At the PBEsol level, hexagonal ordered Ta₀.₅Nb₀.₅C in P6̄m2 (remark: doubtful) shows an electrical resistivity at 300 K of 79.0 uOhm cm. At the HSE06@PBE level, 2H-MoSSe in P63mc (+1% biaxial strain in the (0001) plane) shows a computed minimum direct band gap of 1.915 eV. Experiment gives FNa (NaCl structure, Fm-3m) at ambient pressure a band gap of 12.0 eV (approximate value). According to HSE06@PBE, rock-salt FNa in Fm3̄m (at 4.5 GPa) has a computed minimum direct band gap of 8.986 eV. According to PET-OMat-S (machine-learned potential), trigonal ordered Ta₁.₅Nb₀.₅C in P3m1 has a minimum optical phonon frequency ω_min at the Γ point (imaginary modes negative) of 54.60 cm⁻¹. According to MACE-MPA-0 (machine-learned potential), RuIr in P4/mmm has a mean atomic volume of 14.2 A^3/atom. Experiment gives unstrained SrS (face-centred cubic, Fm-3m) a band gap of 4.3 eV. At the GW (G0W0 from PBE) level, rock-salt SrS in Fm-3m (+1.5% biaxial strain in the (111) plane) shows a computed VBM–CBM gap of 3.94 eV. At the PET-OMat-S (machine-learned potential) level, tetragonal GeSiW in P4/nmm shows an E_f of -0.12 eV/atom. According to PBEsol, rock-salt YS in Fm-3m (-0.8% biaxial strain in the (001) plane) has a ρ_ph(300 K) in the ab plane of 17.52 uOhm cm, a phonon-induced electrical resistivity in the c direction at 300 K of 19.27 uOhm cm, an electron-phonon interaction constant lambda of 0.583 and a mean free path l_e of conduction electrons at 300 K of 5.487 nm.